Simulation summary

sinoite (disilicon dinitride oxide), V_O, defect charge -1, electron spin 1/2, point symmetry ~C1 by HSE → net spin on all the N atoms 0.26 electrons, net spin on all the O atoms 0.07 electrons, net spin on all the Si atoms 0.68 electrons
SrTiO₃ in the perovskite structure with 1 La and 1 Sc substituting for Sr and Ti, respectively, per 8 f.u., one quasi-random cell, stress-free, space group R3, pseudocubic axes a ≤ b ≤ c by GGA-PBEsol (remark: the same calculation in PBEsol on the r2SCAN+rVV10 structure missed its lab check) → optical permittivity along a 5.84, optical permittivity along b 5.84, optical permittivity along c 5.84
amorphous SiO₂ with 4.1 OH per 100 Å² of surface, N,N-dimethylaniline adsorbed, 1.45 nm² of surface per supercell by rev-vdW-DF2//r2SCAN+rVV10 (remark: not checked against measurements; one patch of a glass that a learned potential made; the slab has a lower form) → molecular adsorption energy (negative if bound) -1.02 eV
PFO(ads) on Rh(111) by optB88-vdW//rev-vdW-DF2 (remark: the same calculation in rev-vdW-DF2 missed its lab check) → formation energy (against H2O(g), PH3(g), HF(g) and H2(g)) -2.54 eV
*MoOCl₂ → *MoCl₂ + *O over Mo(321) by harmonic transition-state theory on r2SCAN+rVV10//rev-vdW-DF2 (remark: the same calculation in rev-vdW-DF2 missed its lab check on barriers) → log10 of the forward rate constant in s⁻¹ (200 °C) 9.0, log10 of the forward rate constant in s⁻¹ (300 °C) 9.7, log10 of the forward rate constant in s⁻¹ (400 °C) 10.2, log10 of the backward rate constant in s⁻¹ (300 °C, per site at unit coverages) 5.1
rutile TiO2, (110) film strained 25% of the way to the lattice of IrO2, space group P42/mnm, the ideal rutile cell's axes a ≤ b by LDA (remark: the same calculation in r2SCAN+rVV10 missed its lab check; functionals disagree on whether it's polar; r2SCAN+rVV10 missed a lab check of how strain shifts anatase's soft mode; undoped rutile TiO2 comes out much too soft) → soft-mode frequency along a 108 cm-1, soft-mode frequency along b 108 cm-1, soft-mode frequency along c 59 cm-1, soft-mode share of the ionic permittivity along a 0.50, soft-mode share of the ionic permittivity along b 0.50, soft-mode share of the ionic permittivity along c 0.99
gas-phase dissociation InMe2(NMe2) → InMe2 + NMe2 by B2GP-PLYP-D3(BJ)//ωB97X-D3(BJ) (remark: not checked against measurements) → bond dissociation energy at 0 K 2.72 eV
gas-phase ion-pair formation e⁻ + tBuSH → StBu⁺ (rearranged) + H⁻ + e⁻, parent molecule: tert-butanethiol by ωB97M-V//ωB97X-D3(BJ) (remark: not checked against measurements) → thermochemical threshold energy at 0 K 9.28 eV
zincblende aluminium phosphide, W_Al, charge state +1, 2 unpaired electrons, free-carrier scattering neglected, defect concentration 1 × 10²⁰ cm⁻³ by PBEsol (partly with r2SCAN force constants) + T-matrix and Boltzmann transport (remark: the same calculation in r2SCAN missed its lab check on dopants that give free carriers; the defect's scattering is probably a little low; leaves out scattering by the defect's spin or reorientation) → mean phonon-defect scattering rate (1 THz) 2.1 ns⁻¹, mean phonon-defect scattering rate (1.5 THz) 24 ns⁻¹, mean phonon-defect scattering rate (2 THz) 330 ns⁻¹, mean phonon-defect scattering rate (3 THz) 93 ns⁻¹, mean phonon-defect scattering rate (4 THz) 85 ns⁻¹, mean phonon-defect scattering rate (6 THz) 70 ns⁻¹
otherwise H-covered Si(001)-2×1, strained by −3.0% in its plane, reaction Cl* + H* → HCl(g) (recombinative desorption; both atoms leave one Si atom) with both atoms from the first of two neighbouring top atoms that aren't dimerised (SiH-Cl and SiH-H), 2.22 nm² cell by ωB97M-V//r2SCAN+rVV10 with a CCSD(T) cluster correction (remark: not checked against measurements) → reaction energy (to the separated products) 2.45 eV, reaction energy (to the adsorbed products, before desorption) 2.26 eV, desorption energy of the gaseous product 0.19 eV
individual Ti atom on a free-standing 1H-TaS₂ monolayer in which O occupies one S site of the upper S plane, at the energy maximum along the penetration reaction coordinate by rev-vdW-DF2 → shortest Ti-Ta distance 2.67 Å, deformation energy of the sheet 4.97 eV
ZrO₂:Y (Pca2₁, 6.25% cation-site substitution, 1.56% of O sites vacant for charge balance), (001) epitaxial film, -2% biaxial strain, alloy modeled by one Zr₃₀Y₂O₆₃ SQS by r²SCAN (remark: not checked against measurements) → mean static permittivity (at fixed strain) 24.5, static permittivity normal to the film (at fixed strain) 28.4, mean optical permittivity 4.96, static permittivity along the long axis a (at fixed strain) 20.3, static permittivity along b (at fixed strain) 24.6, static permittivity along the polar axis c (at fixed strain) 28.4
the reaction Ru(EtCp)2* + O* → Ru(cyclo[C(CHCH3)CHCHCHCH])(EtCp)* + OH* on Ru(0001) precovered with 7.5 O per nm², 1.59 nm² cell by rev-vdW-DF2 (remark: this method missed its lab check on clean surfaces' barriers) → activation barrier from the separately adsorbed reactants 1.55 eV
the gas-phase dissociative electron attachment e⁻ + SiH2(CF3) → SiH2 + CF3⁻ by ωB97M-V//ωB97X-D3(BJ) (remark: not checked against measurements) → thermochemical threshold energy at 0 K 0.72 eV
MgF₂ surface with (110) orientation, reaction Mg* + F* + HCl(g) → MgCl* + HF(g) at a top Mg atom (originally bonded to 5 F), periodic surface cell, 1.58 nm² in area by r2SCAN+rVV10 (remark: not checked against measurements; a state may be metastable) → reaction energy of the ligand's uptake 0.85 eV
aqueous [Ti(HPO4)(OH)3(H2O)2]⁻, octahedral, singlet, ligand bound by 1 phosphoryl O, protonated at phosphoryl O; ligand, in any protonation state: phosphate by ωB97M-V/SMD//B3LYP-D4 with 12 explicit outer waters → total intrinsic atomic orbital charge on the outer waters -0.19 e